[DFT (r2SCAN)] Cu4AlSi (copper aluminum silicide) (P21/m, no. 11), (010)-oriented surface: surface energy γ = 1.04 J/m2
[DFT (r2SCAN)] (11-21)-oriented intermetallic Rh3AlBi2 surface (P-62m, no. 189): surface energy γ = 0.72 J/m2
[DFT (r2SCAN)] (310)-oriented intermetallic CsRbZnPb surface (Pnma, no. 62): surface energy γ = 0.30 J/m2
[DFT (r2SCAN)] Ag3In8Ga (P422), (001) surface: surface energy γ = 0.57 J/m2
[DFT (r2SCAN)] (112)-oriented intermetallic Fe4Pd3Au surface (I4/mmm, no. 139): surface energy γ = 1.87 J/m2
[DFT (r2SCAN)] (001)-oriented LaLuTi2O5S2 surface (I4mm, no. 107): surface energy γ = 0.31 J/m2
[DFT (r2SCAN)] (311)-oriented Ge7Te8 surface (Fm-3m, no. 225): surface energy γ = 0.20 J/m2
[DFT (r2SCAN)] YAu8Sc7S16 (yttrium gold scandium sulfide) (R-3m, no. 166), (11-20)-oriented surface: surface energy γ = 0.59 J/m2
[DFT (r2SCAN)] HgTiMoO6 (Pbcn), (130) surface: surface energy γ = 0.35 J/m2
[DFT (r2SCAN)] (211)-oriented intermetallic YMgAu2 surface (Fm-3m, no. 225) (remark: perhaps lowered by a distortion): surface energy γ = 1.12 J/m2
[r²SCAN+rVV10] (22-1)-oriented ZrTe2Br5 surface (C2/m, no. 12): surface energy γ = 0.20 J/m2
[DFT (r2SCAN)] LaThGe2MoN7 (Cmm2), (131) surface (remark: may be polar): surface energy γ = 1.34 J/m2
[r²SCAN+rVV10] Y2RhIrTe2 (I-42d), (001) surface: surface energy γ = 1.30 J/m2
[r²SCAN+rVV10] NaBaCu2Sb2 (sodium barium copper antimonide) (P-3m1, no. 164), (0001)-oriented surface: surface energy γ = 0.51 J/m2
[r²SCAN+rVV10] BiIn3Te2 (bismuth indium telluride) (P-3m1, no. 164), (01-12)-oriented surface: surface energy γ = 0.39 J/m2
[DFT (r2SCAN)] Mg9Ag6Sb8 (magnesium silver antimonide) (F-43m, no. 216), (111)-oriented surface: surface energy γ = 0.36 J/m2
[DFT (r2SCAN)] SrPt2Ge2 (strontium platinum germanide) (P21/c, no. 14), (101)-oriented surface: surface energy γ = 0.97 J/m2
[r²SCAN+rVV10] (110)-oriented BiGeO4 surface (I41/a, no. 88): surface energy γ = 0.65 J/m2
[DFT (r2SCAN)] ScVCoB6 (scandium vanadium cobalt boride) (Pbam, no. 55), (231)-oriented surface, without spin polarization: surface energy γ = 2.42 J/m2
[DFT (r2SCAN)] PbPt2S3 (P41212), (100) surface (remark: perhaps lowered by a distortion): surface energy γ = 0.74 J/m2
[DFT (r2SCAN)] Ti2Be2C3 (titanium beryllium carbide) (P-3m1, no. 164), (0001)-oriented surface: surface energy γ = 1.56 J/m2
[DFT (r2SCAN)] (110)-oriented intermetallic Ta2NbRe2 surface (I4/mmm, no. 139): surface energy γ = 3.17 J/m2
[DFT (r2SCAN)] (001)-oriented tricopper silicide surface (Pmmn, no. 59): surface energy γ = 1.20 J/m2
[DFT (r2SCAN)] MgBe7O8 (magnesium beryllium oxide) (P3m1, no. 156), (11-20)-oriented surface: surface energy γ = 0.93 J/m2
[r²SCAN+rVV10] Sr4Be6AlSi (strontium beryllium aluminum silicide) (P-6m2, no. 187), (10-12)-oriented surface: surface energy γ = 0.56 J/m2
[DFT (r2SCAN)] (100)-oriented barium thorate surface (Pnma, no. 62): surface energy γ = 0.98 J/m2
[r²SCAN+rVV10] In4O6F (P-43m), (111) surface: surface energy γ = 0.32 J/m2
[DFT (r2SCAN)] (11-23)-oriented intermetallic Na3BaCa3 surface (P-6m2, no. 187): surface energy γ = 0.38 J/m2
[DFT (r2SCAN)] Nb19Ge5 (niobium germanide) (P2/m, no. 10), (31-3)-oriented surface: surface energy γ = 2.17 J/m2
[DFT (r2SCAN)] Pt3Pb2Sb (platinum lead antimonide) (Cmcm, no. 63), (010)-oriented surface: surface energy γ = 0.68 J/m2
[r²SCAN+rVV10] LaInSb2 (lanthanum indium antimonide) (P21/m, no. 11), (11-2)-oriented surface: surface energy γ = 0.72 J/m2
[r²SCAN+rVV10] (11-20)-oriented ordered Ga0.5Al0.5Ge0.5Si0.5As surface (P63mc, no. 186): surface energy γ = 1.07 J/m2